First-principles data

* GeSb2Te4, sheet: PBEsol (remark: without LO-TO splitting) highest zone-center phonon frequency 186 cm-1
* SiO2 (silicon dioxide) (space group No. 198), under uniaxial strain of -1.2% in the [110] direction: non-SCC DFTB (tight binding) (remark: doubtful) energy relative to the unstrained cell -6.436 meV/atom, uniaxial stress, positive in tension 0.515 GPa
* Ta (tantalum metal) (space group No. 229): PBEsol density 17.01 g/cm³, mean distance to the nearest neighbour 2.842 Å, lattice constant a 3.281 Å, mean distance from the Ta site to its 8 nearest neighbours 2.842 Å; vs lab value: density = 16.7 g/cm³, a = 3.303 Å (bcc, bulk)
* Ti2Si3C5 (space group No. 156): PBE volume 12 Å³/atom
* WO3 (space group Pm-3m), +0.5% biaxial strain in the (001) plane: GW (G₀W₀@PBE) calculated band gap 1.0 eV; vs lab value: unstrained WO3 (phase not stated): band gap = 2.7 eV (indirect, approximate)
* HfTi2VO8 (space group No. 65), (010) plane strained biaxially by -0.8%: PET-OMat-S (machine-learned potential) volume 11 Å³/atom
* ordered Sn0.5Ge0.5Se2, sheet, in-plane εxx = εyy = -2.4%: PBE ionization energy 5.6 eV
* Pb6HgZnSe8 (space group No. 10), +2.4% equibiaxial strain in (001), other strain components zero: PBE mean electron effective mass 0.20 m_e
* ordered In0.5Ga0.5N (space group No. 156): PET-OMAD-S+D3(BJ) (machine-learned potential) formation energy -0.3 eV/atom
* Pb2HgZnS4 (space group No. 8): LDA mean electron effective mass 0.20 m_e
* GeO2 (germanium oxide) (space group No. 139): LDA (remark: doubtful: it includes the strain energy of another functional's geometry) formation energy -1.5 eV/atom; vs lab value: GeO2 (phase not stated): formation enthalpy = -580 kJ/mol (298 K)
* Sn3GeSi2N8 (space group Pm), +2% biaxial strain in the (100) plane: PBE lattice constant a 8.266 Å, lattice constant b 3.268 Å, lattice constant c 8.516 Å, density 4.999 g/cm³, mean distance to the nearest neighbour 1.865 Å, shortest distance from N to its first shell of neighbours 1.740 Å